First-principles data

[r²SCAN+rVV10] GaN(10-10) with OH singly capping each uppermost Ga and H singly capping each uppermost N, 6.1 OH per nm² of which are substituted by Br, 0.99 nm² supercell: initial-state mean Bader charge of the surface gallium atoms that go on to bond 1 added Br = 1.75 e, mean net atomic charge (Bader) after modification, surface Ga with 1 added Br neighbors = 1.61 e, starting mean length of the surviving Ga–N back bonds at surface Ga to which 1 added Br will be bonded = 1.946 Å, mean d(Ga–N) of intact back bonds, post-modification, surface Ga with 1 added Br = 1.948 Å